DFT results

crystal; space group; functional; volume [Å³/atom]
LiFe2(PO4)3; R-3; r2SCAN+U; 12.0